{"formula": "Sr2CdI6", "sg": "P-31m", "xc": "rVV10", "volume per atom [Å³/atom]": 42.3}
{"formula": "monoclinic Mg2V2O7", "sg": "C2/m", "case": "biaxial ε∥ = -1%, (100) plane", "xc": "LDA", "calculated energy gap [eV]": 2.52}
{"formula": "monoclinic Mg2ZrTi3O10", "sg": "Cm", "xc": "GGA-PBEsol", "remark": "doubtful", "hole effective mass (harmonic mean over directions) [m_e]": 3.816}
{"formula": "trigonal Cd2SnS2Se", "sg": "P3m1", "xc": "GGA-PBEsol", "remark": "without LO-TO splitting", "ω_max(Γ) [1/cm]": 239}
{"formula": "monoclinic Sc4Si3GeO14", "sg": "Pm", "xc": "r²SCAN", "remark": "without LO-TO splitting", "ω_max(Γ) [1/cm]": 1045}
{"formula": "hexagonal Laves phase Be2V", "xc": "PBEsol+SOC", "density of electronic states g(E) within roughly 0.4 eV on either side of the Fermi level [states/eV per atom]": 0.813}
{"formula": "tetragonal HfRu2In", "sg": "P4/mmm", "xc": "GGA-PBEsol", "volume per atom [Å³/atom]": 16.2}
{"formula": "RuCu2Ag", "sg": "F-43m", "xc": "GGA-PBEsol", "volume per atom [Å³/atom]": 13.6}